Task: estimate the r2SCAN meta-GGA result for Al-site Ru at the commensurate NiAl(110)/3C-SiC(111) heterointerface, Si-terminated on the SiC side (substituting on the most compressed Al site, one solute atom per 1.16 nm², matched at 10:14 surface cells, rotated by 10.9°, SiC strained by 1.4% and -0.6%) (remark: not checked against measurements; an idealized interface, with no sites tried inside the SiC).
Answer: segregation energy from a substitutional site in bulk NiAl (negative if bound) 0.08 eV

Task: estimate the r2SCAN meta-GGA result for Mn substituting for Ni at the coincidence interface of NiAl(110) with N-terminated wurtzite AlN(000-1) (substituting for Ni 2.7 Å from the interface plane, one solute atom per 0.93 nm², matched at 8:11 surface cells, rotated by 12.4°, AlN strained by 3.7% and -2.7%) (remark: not checked against measurements; an idealized interface, with no sites tried inside the AlN).
Answer: segregation energy from a substitutional site in bulk NiAl (negative if bound) -0.61 eV

Task: estimate the r2SCAN meta-GGA result for the Mo_Ni substitutional defect at the NiAl(110)/Ru(0001) coincidence-lattice interface (substituting on the most open Ni site, one solute atom per 0.93 nm², matched at 8:15 surface cells, rotated by 30°, Ru strained by -0.2% and -2.2%) (remark: not checked against measurements; an idealized interface, with no sites tried inside the Ru).
Answer: segregation energy from a substitutional site in bulk NiAl (negative if bound) -0.71 eV

Q: What does r2SCAN meta-GGA give for W substituting for Al at the coincidence interface of NiAl(110) with O-terminated α-quartz SiO2(0001) (substituting for Al 3.5 Å from the interface plane, one solute atom per 1.74 nm², matched at 15:8 surface cells, rotated by 30°, SiO2 strained by 2.9% and 0.8%) (remark: not checked against measurements; an idealized interface, with no sites tried inside the SiO2; the partner has distorted)?
A: The segregation energy from a substitutional site in bulk NiAl (negative if bound) is -0.71 eV.

Task: estimate the r2SCAN meta-GGA result for Ti replacing Al at the Σ7 (321) symmetric tilt boundary about [-111] in CsCl-type NiAl (one solute atom per 0.92 nm²) (remark: not checked against measurements).
Answer: segregation energy from a substitutional site in bulk NiAl (negative if bound) (most stable site) -0.35 eV